Calculated properties

In the lab, LiNbO3 (R3c) shows a Young's modulus of 170 GPa and a longitudinal speed of sound of 7.4 km/s. In the lab, LiNbO3 (trigonal, R3c) shows a shear modulus of 66.86 GPa (single crystal, 298 K, Hill average of single-crystal constants, adiabatic, ultrasonic pulse) and a Poisson's ratio of 0.258 (single crystal, 293 K, Hill average of single-crystal constants, adiabatic, resonance). LiNbO3 (lithium niobate) in P4/mbm was studied in DFT (LDA), where its shear modulus (Hill average) equals 104.4 GPa, its Young's modulus (Hill average) equals 258.9 GPa, its energy relative to the R3c structure equals 100.4 meV/atom, its Poisson's ratio (Hill average) equals 0.240 and its longitudinal speed of sound in a polycrystal equals 8.273 km/s.
ZrS2 in Fm-3m was studied in MACE-MPA-0 (machine-learned potential), where its shear modulus (Hill average) equals 10.55 GPa, its Young's modulus (Hill average) equals 30.59 GPa, its elastic constant C11 equals 162.6 GPa, its elastic constant C12 equals 71.83 GPa, its elastic constant C44 equals 1.31 GPa and its Poisson's ratio (Hill average) equals 0.450.
Within SevenNet-l3i5 (machine-learned potential), CoRu2Ni in Cm is found to have a shear modulus (Hill average) of 67.60 GPa, a Young's modulus (Hill average) of 184.4 GPa, a Poisson's ratio (Hill average) of 0.364, a longitudinal speed of sound in a polycrystal of 5.423 km/s, a transverse speed of sound in a polycrystal of 2.506 km/s and an elastic Debye temperature of 363.8 K.
Within PET-OMat-S (machine-learned potential), Sr2MnPtO6 in P4/mmm is found to have a shear modulus (Hill average) of 55.24 GPa, a Young's modulus (Hill average) of 144.6 GPa, an elastic constant C11 of 202.6 GPa, an elastic constant C12 of 121.7 GPa, an elastic constant C13 of 94.51 GPa and an elastic constant C33 of 141.6 GPa.